Computed values

## Eu2Au10AlGa [P-4m2, #115], fixed Ca2Au10AlGa cell
PBEsol results
spectral reflectance at 589 nm: 57.36 %
RI at 589 nm: 2.612
extinction coefficient k at 589 nm: 3.385
RI at 193 nm: 1.440
extinction coefficient k at 193 nm: 1.671

## KTlGe2H6 [Pm, #6]
PBEsol results
V/N: 15.9 Å3/atom